Computed values

PBE+D3(BJ) predicts that a sheet of WVS3Te (Pmn21) (1 layer) has an avg. NN distance r<sub>NN</sub> of 2.423 Å, a distance between the outermost atomic planes of 3.418 Å, a lattice constant a of 3.257 Å and a lattice parameter b of 5.611 Å.
GGA-PBEsol gives the TaNb<sub>2</sub>N<sub>3</sub>(10-10) surface (R32) (film thickness 4.4 Å) an avg. NN distance r<sub>NN</sub> of 2.093 Å, a slab thickness d between the centres of the outermost atoms of 2.784 Å and a smallest interatomic separation of 2.042 Å.
GGA-PBE gives the ordered InAs<sub>0.4</sub>Sb<sub>0.6</sub>(100) surface (I-4m2) (film thickness 4.6 Å) an avg. NN distance r<sub>NN</sub> of 2.722 Å, a slab thickness d between the centres of the outermost atoms of 3.245 Å and a smallest interatomic separation of 2.621 Å.
r²SCAN gives the GaAl<sub>2</sub>As<sub>3</sub>(010) surface (Imm2) (film thickness 18.3 Å) an avg. NN distance r<sub>NN</sub> of 2.445 Å, a slab thickness d between the centres of the outermost atoms of 16.52 Å and a smallest interatomic separation of 2.419 Å.